First-principles data

| formula | system | functional | remark | result |
|---|---|---|---|---|
| a free-standing (111) film of 10 cation layers cut from polar orthorhombic (Pca21) ZrO2 | polar axis c, with 1 × (OH⁻ added on the positive face and H⁺ added on the negative face) per 46 Å² cell | r2SCAN+rVV10 | the same calculation in HSE06 missed its lab check; sensitive to the arrangement of H; the k-mesh can miss a band edge | depth of the bulk valence band maximum below the vacuum level of the positive polar face 6.96 eV; IP (bulk VBM, P⁻ surface) 6.34 eV |
| a free-standing (001) film of 6 cation layers cut from monoclinic (P21/c) HfO2 | with 4 H2O taken up on each face per 26 Å² cell | one-shot HSE06 on r2SCAN+rVV10 orbitals and geometries | this method missed its lab check; some molecules are loosely bound and turn easily; sensitive to the arrangement of H; the k-mesh can miss a band edge | ionisation energy I from bulk Ev (mean of top and bottom faces) 7.47 eV |
| substrate-free Hf₀.₅Zr₀.₅O₂ film 6 cation layers thick, cut parallel to the (001) plane of the antipolar Pbca crystal | hkl relative to a 10.0 Å × 5.2 Å × 5.1 Å cell, alternating Hf and Zr cation planes, unpassivated | one-shot HSE06 on r2SCAN+rVV10 orbitals and geometries | not checked against measurements; the k-mesh can miss a band edge | mean ionization potential (IP) of the top and bottom surfaces 7.84 eV; electron affinity averaged over both surfaces 2.71 eV; computed electronic band gap (counting any surface states) 5.12 eV |
| isolated TiO₂(112) slab of 6 cation layers cleaved from bulk anatase (I41/amd) | in-plane lattice constants optimized, areas taken before relaxation, unpassivated | HSE06 on r2SCAN+rVV10 geometries | not checked against measurements; the k-mesh can miss a band edge | mean ionization potential (IP) of the top and bottom surfaces 8.95 eV; electron affinity averaged over both surfaces 5.12 eV; computed electronic band gap (counting any surface states) 3.83 eV |